Simulation summary

When the adsorbed product of the step WCl4* → WCl3* + Cl* (earlier: WCl5 dissociates at its bond to Cl) on bare Rh(111) (coverage 1.01 per nm²) is calculated with r2SCAN on r2SCAN+rVV10 geometries (remark: the product may have lower forms), the work function with the adsorbate is 5.27 eV.
When Cl hopping between interstitial positions in zirconium disilicide (space group Cmcm) (in its equilibrium configuration Cl kicks out a host Si atom and occupies its site) is calculated with r2SCAN meta-GGA (remark: not checked against measurements; reaching this path from the most stable site may cost more), the migration barrier for diffusion in three dimensions (without zero-point energy) is 2.48 eV and the migration barrier for diffusion in three dimensions (with zero-point energy) is 2.49 eV.
We ran optB88-vdW//rev-vdW-DF2 on the reaction Ta(NH2)I4* → TaI4* + NH2* on N-terminated ε-TaN(10-11) (remark: the same calculation in rev-vdW-DF2 missed its lab check; the barrier may be far too high, as the path may not begin at the reactant's lowest pose; only an estimate, as no saddle converged) and found that its activation barrier from the adsorbed reactant is 1.02 eV.
When wurtzite GaN alloyed with Li and Ta at 16.7% and 16.7% of the cation sites, respectively (no applied stress, one SQS realization with cell contents Ga32Li8Ta8N48, uniformly poled (one domain)) is calculated with DFT-LDA (remark: the same calculation in r2SCAN+rVV10 missed its lab check; the gap is narrow, which makes responses unsure), the piezoelectric constant d31 is -4.1 pm/V and the piezoelectric constant d15 is -3.9 pm/V.
We ran DFT (PBEsol) on the band of the Mo-O stretch of O bonded to Mo and W (mixed with the W-O stretch of O bonded to Mo and W; one mode per cell) at the reacting site before the step MoO2Cl* → MoO2* + Cl* (earlier: MoO2Cl2 dissociates at its bond to Cl) on bare (110)-oriented W (A_cell = 1.1 nm²) (remark: other bonds also changed, which the equation doesn't show) and found that its mean length of the stretching bonds is 1.866 Å.
When a N–vacancy defect pair (N_O–V_Zn) in zincite (zinc oxide) (spin magnetic moments of 1 and 2 μB in charge states 0 and -1, respectively, metastable in charge state 0) is calculated with HISS (remark: one charge is never the lowest (negative U); may be a broken-symmetry spin state; from an extrapolated curve; such barriers missed their lab check, and real ones can be far lower), the classical capture barrier from the configuration-coordinate curves (electron capture at charge 0) is 0.26 eV and the classical capture barrier from the configuration-coordinate curves (hole capture at charge -1) is 0.04 eV.
When Co(acac)2 adsorbed on Si-terminated CoSi2(111) precovered with 6.1 Co per nm² (1.49 nm² cell, acac: acetylacetonate) is calculated with r2SCAN+rVV10//rev-vdW-DF2 (remark: the same calculation in rev-vdW-DF2 missed its lab check on clean surfaces; may include the slab's own magnetism; may be bound too weakly, as this method favours another spin), the adsorption energy (negative if bound) is -3.38 eV and the change in adsorption energy from the clean surface (positive if weaker) is -1.21 eV.
When a Sc–H defect pair (Sc_Zr–H_i) in monoclinic zirconium dioxide (charge -1, spin 1/2, about C1 symmetry, nucleus: O with 4 Zr at 2.16 to 2.28 Å, 3.98 Å from the atom with the most spin) is calculated with HSE06 hybrid DFT (remark: this charge is never the stable one; the sign means little, as η is near 1), the quadrupole coupling eQVzz/h of ¹⁷O is -0.57 MHz and the field-gradient asymmetry η is 0.92.
When a substitutional Au dopant adjacent to an interstitial vanadium atom in diamond cubic silicon (space group Fd-3m) (M_tot = 1 μ_B at q = +1, M_tot = 2 μ_B at q = 0) is calculated with HSE06 hybrid DFT (remark: may be a broken-symmetry spin state; such values missed their lab check), the relaxation energy (charge +1, from the geometry of charge 0) is 0.09 eV, the Huang Rhys factor (charge +1, from the geometry of charge 0) is 5.0, the effective phonon energy (charge +1, along the +1/0 configuration coordinate) is 18 meV, the relaxation energy (charge 0, from the geometry of charge +1) is 0.06 eV, the Huang Rhys factor (charge 0, from the geometry of charge +1) is 3.7 and the effective phonon energy (charge 0, along the +1/0 configuration coordinate) is 18 meV.
When gaseous CoH(CO) (name: carbonylhydridocobalt) is calculated with binary-encounter-Bethe (BEB) theory on Hartree-Fock orbitals with an ωB97M-V threshold (remark: not checked against measurements), the electron-impact ionization rate coefficient (Maxwellian electrons, kT = 2 eV) is 2.6e-16 m³/s.
We ran CCSD(T)//ωB97X-D3(BJ) on the gas-phase ligand exchange Mo(CH3)Cl3 + Al(CH3)3 → Mo(CH3)2Cl2 + Al(CH3)2Cl (remark: not checked against measurements) and found that its reaction enthalpy at 298 K is -42.0 kJ/mol.
When the etch step (*N)2SiF2 + H2O(g) → (*N)SiF2(OH) + *NH (H2O breaking the Si-N back bond; once the site has reacted with 1 HF; the site also has a dative bond to *NH2) on β-Si3N4(0001) at surface densities of 6.0 F nm⁻² and 6.0 NH nm⁻² (1.50 nm² slab model) is calculated with transition-state theory on r2SCAN+rVV10 (remark: this method missed its lab check on barriers; a higher saddle may lie on the way; a lower path may exist), the log10 of the rate of crossing the barrier in s⁻¹ (from the gas at 1 Torr, per free site, 25 °C) is -10.4, the log10 of the rate of crossing the barrier in s⁻¹ (from the gas at 1 Torr, per free site, 250 °C) is -5.4, the log10 of the rate of crossing the barrier in s⁻¹ (from the gas at 1 Torr, per free site, 600 °C) is -2.7, the log10 of the rate constant of crossing the barrier in s⁻¹ (from the adsorbed state, 25 °C) is -7.1, the log10 of the rate constant of crossing the barrier in s⁻¹ (from the adsorbed state, 250 °C) is 0.4 and the log10 of the rate constant of crossing the barrier in s⁻¹ (from the adsorbed state, 600 °C) is 4.4.
We ran HSE06 hybrid DFT on a B–F defect pair (B_Ga–F_i) in wurtzite gallium nitride (space group P6_3mc) (charge 0, spin 1/2, about Cs symmetry, nucleus: Ga with 4 N at 1.90 to 1.96 Å, 4.41 Å from the atom with the most spin, mean of 2 alike) and found that its quadrupole coupling eQVzz/h of ⁶⁹Ga is 7.07 MHz, its field-gradient asymmetry η is 0.61, its net spin on the atom (in its Voronoi cell) is 0.005 electrons, its net s spin on the atom (in its PAW sphere) is 0.001 electrons, its net p spin on the atom (in its PAW sphere) is 0.005 electrons and its net d spin on the atom (in its PAW sphere) is 0.001 electrons.
We ran HSE06 hybrid DFT on a W–H defect pair (W_Hf–H_i) in monoclinic hafnia (charge +1, spin 1, about C1 symmetry, nucleus: W with 7 O at 2.01 to 2.19 Å, part of the defect and with the most spin) (remark: transition-metal guests' couplings missed their lab check; the orbital term is left out, and may be large; the isotropic part lacks core polarization; in a test radical the isotropic part was over 25% off the all-electron value) and found that its axial ¹⁸³W hyperfine coupling b (A∥ = a + 2b) is 10.6 MHz.
When a Ge–Mg defect pair (Ge_C–Mg_C) in diamond (carbon) (charge-state-specific ground-state geometry) is calculated with r2SCAN meta-GGA, the relaxation volume (charge -1, Fermi level at the valence band top) is 19.4 Å³, the relaxation volume (charge -1, Fermi level at the conduction band bottom) is 18.6 Å³, the slope of the formation energy with tensile biaxial strain in the (001) plane (charge -1, Fermi level at the valence band top, minimum over orientations) is -1014 meV/%, the slope of the formation energy with tensile biaxial strain in the (001) plane (charge -1, Fermi level at the valence band top, maximum over orientations) is -891 meV/%, the slope of the formation energy with tensile strain under uniaxial stress along [110] (charge -1, Fermi level at the valence band top, minimum over orientations) is -564 meV/% and the slope of the formation energy with tensile strain under uniaxial stress along [110] (charge -1, Fermi level at the valence band top, maximum over orientations) is -316 meV/%.
When zinc blende GaN with Be on 4.17% of the cation sites and Hf on 4.17% of the cation sites (stress-free, one quasi-random Ga44Be2Hf2N48 cell) is calculated with r2SCAN+rVV10, the mean Bader charge of Ga is 1.65 e, the mean Bader charge of Hf is 2.32 e, the mean Bader charge of Be is 1.73 e and the mean Bader charge of N is -1.68 e.
We ran r2SCAN with a full core hole on an O atom (neighbours In at 2.06 Å (which has 5 O), In at 2.07 Å (5 O), In at 2.08 Å (6 O); 2.41 Å from the defect) at an O vacancy (charge +2; the missing O was bonded to 4 In; nearest metals In at 2.4 Å, In at 2.4 Å, In at 2.6 Å, In at 2.7 Å and Ga at 3.3 Å) in amorphous oxide with a metal composition of In:Ga:Zn = 3:2:1 (smeared by 1 eV, energy axis anchored to the peak position measured for ZnO) (remark: such values missed their lab check; a learned potential made the glass; includes a lasting rearrangement of the glass) and found that its onset of the O K-edge absorption (where the cross-section reaches 0.25 Mb) is 531.49 eV, its centroid of the O K-edge absorption (over 528 to 548 eV) is 538.14 eV, its peak energy of the O K-edge absorption (1st of 3 peaks) is 533.4 eV, its peak energy of the O K-edge absorption (2nd of 3 peaks) is 538.6 eV and its peak energy of the O K-edge absorption (3rd of 3 peaks) is 543.4 eV.
We ran harmonic transition-state theory on optB88-vdW//rev-vdW-DF2 on the reaction IrCl(CO)3* → IrCl(CO)2* + CO* on Si-terminated IrSi(011) (axes b < a < c) precovered with 7.6 Si per nm² (lateral cell area: 1.57 nm²) (remark: the same calculation in rev-vdW-DF2 missed its lab check on clean surfaces' barriers; an adsorbed state may be short-lived; it may split as it lands; only an estimate, as no saddle converged; may be too fast, as any rise to the separated fragments isn't counted) and found that its log10 of the forward rate constant in s⁻¹ (200 °C) is 9.2, its log10 of the forward rate constant in s⁻¹ (300 °C) is 10.3 and its log10 of the forward rate constant in s⁻¹ (400 °C) is 11.1.
When the recoil ejection of GaCl from the surface of initially clean GaAs(110) with 5.9 Cl atoms added per nm² (collective outward surface-normal kick of GaCl, 2 Ga-As and 1 Ga-Cl substrate bonds, Ga 1.95 Å below the highest atom, 1.35 nm² cell, 0 K) is calculated with r2SCAN meta-GGA, the mean Bader charge of the Cl bonded to it (before the kick) is -0.58 e.
We ran binary-encounter-Bethe (BEB) theory on G0W0 levels//ωB97X-D3(BJ) on gaseous Si(vinyl)Cl2 (name: dichloro(vinyl)silicon) (remark: this method missed its lab check) and found that its peak total electron-impact ionization cross section is 15.1 Å².
We ran LAK on r2SCAN geometries on an O atom (bonded to 2 In and 2 Zn; 2.98 Å from the defect) at an O vacancy (charge 0; the missing O was bonded to 3 In and 1 Zn; nearest metals Zn at 1.7 Å, In at 2.0 Å, In at 2.2 Å, In at 2.8 Å and Zn at 3.0 Å) in amorphous oxide with a metal composition of In:Ga:Zn = 5:1:3 (remark: such values missed their lab check; a learned potential made the glass; it may ionize in a larger cell) and found that its quadrupole coupling C_Q of ¹⁷O is 4.23 MHz.
We ran rev-vdW-DF2//r2SCAN+rVV10 on SiHMe3 adsorbed on bare hexagonal La2O3(0001) (coverage 0.83 per nm², reacted: split into SiC3H9 (on O) and H (on La), 1 Si-H bond opened) (remark: not checked against measurements; other products may be lower) and found that its reactive adsorption energy from the gas (negative if exothermic) is -0.51 eV.
When a near-interfacial germanium vacancy in a SiO2/Si0.75Ge0.25 heterostructure ((001) orientation, Si0.75Ge0.25 strained to match Si) (in the Si0.75Ge0.25, 4.7 Å away from interface 2, site bonded to 1 germanium and 3 silicon atoms) is calculated with HSE06 hybrid DFT (remark: one site in one model; shallow levels aren't counted; a nearby site is lower; a lower state of another sort isn't counted; the defect moves or rebonds away from this site), the stable charge with the Fermi level at the VBM of Si0.75Ge0.25 is 0.00 e and the stable charge with the Fermi level at the CBM of Si0.75Ge0.25 is -2 e.
When the Si_Mo–Cl_Mo defect pair in molybdenum (space group Im-3m) (108-site supercell, pair separation 3.25 Å, lattice-site separation 3.15 Å, 2 common host neighbors) is calculated with r2SCAN meta-GGA (remark: this method missed its lab check on indium's pairs in Cu and Ag; may not be converged with the k-mesh), the binding energy (positive if they attract) is 0.049 eV.